## gas-phase dissociation EtCHO⁺ → C2H5 + HCO⁺, parent molecule: propanal
ωB97M-V//ωB97X-D3(BJ) results
remark: not checked against measurements
dissociation energy at 0 K: 1.89 eV

## the gas-phase dissociation Ru(MeCp)(NH2)⁻ → Ru(NH2)⁻ + MeCp
ωB97M-V//ωB97X-D3(BJ) results
remark: not checked against measurements; a ground state's spin is unsure; spin-contaminated
dissociation energy at 0 K: 3.83 eV

## the gas-phase dissociation HfCp(NMe2)⁻ → HfCp⁻ + NMe2
ωB97M-V//ωB97X-D3(BJ) results
remark: not checked against measurements
dissociation energy at 0 K: 3.89 eV

## the gas-phase dissociation CHFI2⁻ → CHI2 + F⁻
ωB97M-V//ωB97X-D3(BJ) results
remark: not checked against measurements
dissociation energy at 0 K: 2.35 eV

## gas-phase release of a singly charged oxygen cation from AsOBr3⁺ to form AsBr3
ωB97M-V//ωB97X-D3(BJ) results
remark: not checked against measurements
dissociation energy at 0 K: 6.59 eV

## the gas-phase dissociation NClBr⁻ (in loosely held pieces) → NBr + Cl⁻
ωB97M-V//ωB97X-D3(BJ) results
remark: not checked against measurements
dissociation energy at 0 K: 0.78 eV

## the gas-phase dissociation Mn(O2CH)2⁻ → Mn(O2CH)⁻ + O2CH
ωB97M-V//ωB97X-D3(BJ) results
remark: not checked against measurements; a ground state's spin is unsure
dissociation energy at 0 K: 4.45 eV

## gas-phase bond cleavage of the CrS cation yielding Cr + S⁺
ωB97M-V//ωB97X-D3(BJ) results
remark: not checked against measurements; spin-contaminated
dissociation energy at 0 K: 5.84 eV